antipolar orthorhombic (Pbca) Hf0.5Zr0.5O2 with Y on 6.25% of the cation sites and compensating vacancies on 1.56% of the O sites (clamped to the polar phase's (001) plane at 0% biaxial strain, in its own lowest orientation, one quasi-random Hf15Zr15Y2O63 cell) was studied in PBEsol (remark: not checked against measurements), where its pseudocubic lattice parameter, shortest axis equals 5.050 Å, its median of the three pseudocubic lattice parameters equals 5.074 Å and its longest pseudocubic lattice constant equals 5.253 Å.

Within RPBE//rev-vdW-DF2, Mo2C [Pbcn] (remark: not checked against measurements) is found to have a free energy of formation at 200 °C from harmonic phonons of -0.151 eV/atom, a free energy of formation at 300 °C from harmonic phonons of -0.152 eV/atom and a free energy of formation at 400 °C from harmonic phonons of -0.154 eV/atom.

Within ωB97M-V//ωB97X-D3(BJ), the reaction CH$_2$ClCH$_2$Cl(g) + e⁻ → CH$_2$Cl⁺(g) + CH$_2$Cl(g) + 2e⁻ (parent molecule: 1,2-dichloroethane) is found to have a thermochemical threshold at 0 K of 12.34 eV.

Within r2SCAN on HSE06 geometries, boron at the silicon position adjacent to boron at the silicon position in α-quartz silicon dioxide (charge -1, spin 1/2, about C1 symmetry, nucleus: O with 1 B at 1.43 Å and 1 Si at 1.59 Å, 2.4 Å from the atom with the most spin) is found to have a ¹⁷O quadrupolar coupling constant C$_Q$ of -6.06 MHz and a Voronoi spin population of the atom of 0.041 electrons.